Q: What does r2SCAN meta-GGA give for α-SmB₃O₆ (for T = 600 K)?
A: The v_median of heat carriers along the axis of largest κ is 3.1 km s⁻¹ and the median phonon scattering time for heat-carrying modes in the direction of best heat conduction is 0.52 ps.

Task: estimate the r2SCAN+U result for NiGeF₆ (P3̄1c, no. 163).
Answer: vib. free energy (50 K) 61 meV/atom, vib. free energy (100 K) 60 meV/atom, vib. free energy (200 K) 51 meV/atom, vib. free energy (298 K) 34 meV/atom, vib. free energy (600 K) -54 meV/atom and vib. free energy (1000 K) -228 meV/atom

Task: estimate the r2SCAN+SOC result for holes in β-Er₂Si₂O₇.
Answer: largest ratio of power factor to scattering time at 300 K 12 ×10¹⁰ W/(m K² s), largest ratio of power factor to scattering time at 600 K 23 ×10¹⁰ W/(m K² s) and largest ratio of power factor to scattering time at 900 K 25 ×10¹⁰ W/(m K² s)

Task: estimate the HSE06+SOC result for holes in C₁₄H₁₆N₂O₈Zn (P1̄, no. 2).
Answer: largest ratio of power factor to scattering time at 300 K 22 ×10¹⁰ W/(m K² s), largest ratio of power factor to scattering time at 600 K 41 ×10¹⁰ W/(m K² s) and largest ratio of power factor to scattering time at 900 K 47 ×10¹⁰ W/(m K² s)

Q: What does r2SCAN+SOC give for electrons in Sr2MgMoO6 (I4/m)?
A: The largest ratio of power factor to scattering time at 300 K is 19 ×10¹⁰ W/(m K² s), the largest ratio of power factor to scattering time at 600 K is 46 ×10¹⁰ W/(m K² s) and the largest ratio of power factor to scattering time at 900 K is 57 ×10¹⁰ W/(m K² s).

Task: estimate the r2SCAN+SOC result for holes in Sr₂AgO₂F (R3̄m, no. 166) (remark: The holes are so heavy that they may hop rather than move in bands, which the calculation assumes).
Answer: Seebeck coefficient (1e+18 cm⁻³ doping, 300 K) 825 μV K⁻¹, Seebeck coefficient (1e+19 cm⁻³ doping, 300 K) 626 μV K⁻¹, Seebeck coefficient (1e+20 cm⁻³ doping, 300 K) 428 μV K⁻¹ and Seebeck coefficient (1e+21 cm⁻³ doping, 300 K) 227 μV K⁻¹

Task: estimate the r2SCAN+U result for Rb₂NiF₆ (Fm3̄m, no. 225).
Answer: Ni–F nearest-neighbor distance 1.78 Å and Rb–F nearest-neighbor distance 2.99 Å

Task: estimate the r2SCAN meta-GGA result for Co5MnSe8 (F-43m).
Answer: Co root mean square displacement (1D RMSD) at 298 K 0.073 Å, Mn root mean square displacement (1D RMSD) at 298 K 0.086 Å and Se root mean square displacement (1D RMSD) at 298 K 0.076 Å

Q: What does r2SCAN meta-GGA give for ZnBeS₂ (Pmn2₁, no. 31)?
A: The elastic constant C11 is 154 GPa, the elastic constant C12 is 32.6 GPa, the elastic constant C13 is 62.3 GPa, the elastic constant C22 is 171 GPa, the elastic constant C23 is 67.3 GPa and the elastic constant C33 is 131 GPa.

Task: estimate the r2SCAN+U result for GaMoO3 (C2/c).
Answer: gallium phonon band centre 256 cm-1, molybdenum phonon band centre 218 cm-1 and oxygen phonon band centre 465 cm-1

Task: estimate the r2SCAN meta-GGA result for SrPbGeO₄ (P2₁2₁2₁, no. 19).
Answer: Ge rms displacement from equilibrium along a, ⟨u_a²⟩^(1/2), at 298 K 0.075 Å, square root of the b-axis mean-square displacement of Ge at 298 K 0.078 Å, r.m.s. amplitude of thermal vibration of Ge along the c-axis at T = 298 K 0.072 Å, O rms displacement from equilibrium along a, ⟨u_a²⟩^(1/2), at 298 K 0.104 Å, square root of the b-axis mean-square displacement of O at 298 K 0.104 Å and r.m.s. amplitude of thermal vibration of O along the c-axis at T = 298 K 0.111 Å

Task: estimate the r2SCAN meta-GGA result for Sc5Ge3 (P63/mcm).
Answer: (s11 + s12) at T = 0 K 4.15 1/TPa, s13(0 K) -0.98 1/TPa and s33(0 K) 7.09 1/TPa